Simulation summary

| Compound | Symmetry | System | Theory | Remark | Result |
|---|---|---|---|---|---|
| diamond cubic silicon | Fd-3m | O at a substitutional site, q = -1, C2v | r2SCAN | - | mean distance from O to 2 Si neighbours (for the defect's O, 64-site cell, one k-point) 1.679 Å; net spin moment 1 μB |
| beta-silicon nitride | - | N-site O paired with the O interstitial, charge state -1, Cs symmetry | RPBE at r2SCAN's lattice | the structure may be metastable in r2SCAN | mean distance from O to 2 Si neighbours (for the defect's O with the longer distance to its nearest Si) 1.653 Å; bond length O-Si (the shortest at the defect) 1.612 Å |
| sinoite (disilicon dinitride oxide) | - | antisite O on the N sublattice paired with a vacant Si site, charge state -3, C1 symmetry | r2SCAN | - | mean distance from O to 2 Si neighbours (for the defect's O) 1.604 Å; net spin moment 0 μB |
| 4H-silicon carbide | - | C-site O paired with antisite Si on the C sublattice, 4H polytype, 0 charge state, C1 symmetry | RPBE at r2SCAN's lattice | - | mean distance from O to 2 Si neighbours (for the defect's O) 1.687 Å |